We ran RPBE on the (0001) facet of Ag2Hg2In [No. 164] (remark: relaxed again to a volume 11% larger than its try's) and found that its adsorption energy of S by RPBE is 0.43 eV. We ran DFT (r2SCAN) on the (10-10) facet of MgTa36Si17C18 [No. 187] and found that its surface energy is 2.07 J/m². We ran r2SCAN+rVV10 on BaInCl [No. 166] and found that its net moment is 0.00 μB per atom. When the (111) facet of Rb2HgI2Cl2 [No. 11] is calculated with r2SCAN+rVV10, the surface energy is 0.24 J/m². We ran DFT (r2SCAN) on ThTeS [No. 62] and found that its volume is 26.6 Å³ per atom. When Na4CuCl5 [No. 12] is calculated with DFT (r2SCAN), the volume is 22.3 Å³ per atom. When the (10-10) facet of Y2Mg2Si2Te [No. 194] is calculated with r2SCAN+rVV10, the surface energy is 0.96 J/m². When Co3RhIr2 [P-62m] is calculated with DFT (r2SCAN), the net moment is 1.30 μB per atom.